## SrCa5 (1 0 0) surface (C2/m), 9.7 Å slab
r2SCAN results
electron work function: 2.96 eV

## CaAs2O6 (P-31m), tin-on-arsenic substitution, 1 of 6 replaced
r2SCAN results
cell length a: 4.948 angstrom
length of lattice vector c: 5.068 angstrom
average distance from the dopant site to its 6 nearest neighbors: 2.050 angstrom
relative change in mean atomic volume: 3.374 %

## AgSO3F (C2/m)
PBE+D3(BJ) results
mean atomic volume: 14.7 Å³ per atom

## ordered Nb0.75Ta0.25Al2 (Cm)
PBEsol results
density ρ: 5.881 g/cm3
avg. NN distance rNN: 2.692 angstrom
cell length a: 7.837 angstrom
unit-cell parameter b: 7.844 angstrom
length of lattice vector c: 6.508 angstrom
lattice angle β of the conventional cell: 107.5 °